zinc-blende silicon carbide by DFT (r2SCAN) (remark: doubtful: it includes the strain energy of another functional's geometry) => ΔE (vs. R3m phase) -0.04 meV/atom